Simulation summary

With GGA-PBEsol, we obtain for La3GaBr3 (Pm-3m) (remark: doubtful: it includes the strain energy of another functional's geometry) a formation energy of -1.53 eV/atom.

Calculations on tetragonal LiNi<sub>2</sub>Si<sub>3</sub> (I4<sub>1</sub>/amd) with GGA-PBE yield a formation energy of -0.22 eV/atom.

Calculations on Sc4YAlN6 (C2/m) with LDA (remark: doubtful: it includes the strain energy of another functional's geometry) yield a formation energy of -2.11 eV/atom.

Calculations on Au3La (P4/mmm) with PET-OMAD-S (machine-learned potential) yield a formation energy of -0.40 eV/atom.

With MACE-MPA-0 (machine-learned potential), we obtain for monoclinic CN<sub>3</sub>Nb<sub>2</sub>Ta<sub>2</sub> (C2/m) a formation energy of -0.93 eV/atom.

Calculations on cubic Ba<sub>2</sub>O<sub>6</sub>TiZr (Fm-3m) with LDA yield a formation energy of -3.62 eV/atom.

Calculations on Lu4Ni13C4 (Cmmm) with GGA-PBE yield a formation energy of -0.36 eV/atom.

With GGA-PBEsol, we obtain for tetragonal BaO<sub>6</sub>PbSn<sub>2</sub> (P4/mmm) a formation energy of -1.90 eV/atom.

Calculations on hexagonal CoSi (P6<sub>3</sub>/mmc) with r²SCAN (remark: doubtful: it includes the strain energy of another functional's geometry) yield a formation energy of 0.26 eV/atom. As measured, CoSi (P213) has a formation enthalpy of -100 kJ/mol (298 K).

With PBE+U, we obtain for monoclinic O<sub>9</sub>P<sub>2</sub>Sr<sub>2</sub>V (Cc) a formation energy of -3.08 eV/atom.

With LDA, we obtain for Mg₄SSeTe₂ (P4̄2m) a formation energy of -1.03 eV/atom.

With GGA-PBEsol, we obtain for In2GaAs3 (Imm2) a formation energy of -0.22 eV/atom.